Calculated properties

LAK on r2SCAN geometries gives a Zn atom (bonded to 5 O; 2.93 Å from the defect) at interstitial H (charge +1; as a hydroxyl; nearest metals Ga at 2.5 Å, Ga at 2.6 Å, Ga at 2.7 Å, In at 2.8 Å and Zn at 2.8 Å) in amorphous InGaZnO4 (cooled at 270 K/ps) (remark: such values missed their lab check; a learned potential made the glass) a quadrupole coupling C_Q of ⁶⁷Zn of -13.2 MHz.